DFT results

InAl2N2P (P3m1), (11-20) surface, 5.2 Å film by r²SCAN => mean distance to the nearest neighbour 1.962 Å, distance between the film's outermost nuclei 4.344 Å, shortest distance between two atoms 1.805 Å